Calculated properties

Pnnm OsP$_{2}$(010) on a Cmcm MgTi$_{2}$O$_{5}$(001) substrate | r2SCAN+rVV10 with HSE06 band edges | valence offset (film less substrate): 1.73 eV | conduction offset (film less substrate): -1.34 eV
R-3c Al2O3(01-12) on R-3c Ga2O3(01-12), fit 2 | r2SCAN+rVV10 | work of separation: 3.82 J/m² | shortest distance across: 1.85 Å | interface dipole: -0.452 eV